According to r2SCAN + Kubo-Greenwood on PBEsol geometries, randomly placed Ti atoms on Al sites in nickel monoaluminide [Pm-3m, #221] (mean over directions with stationary atoms, defect-to-lattice-site ratio 2.8:100, or 6% of the aluminum positions) has a ρ_0 of 19.2 μΩ·cm and a ratio of residual resistivity ρ_0 to defect content of 6.8 μΩ cm per % of sites.
According to PBEsol + Kubo-Greenwood, randomly placed Ge atoms on Al sites in aluminum [Fm-3m, #225] (c = 5.8/100 per lattice site, no phonons, direction-averaged) has a ρ_0 of 3.7 μΩ·cm and a ratio of residual resistivity ρ_0 to defect content of 0.64 μΩ cm per % of sites.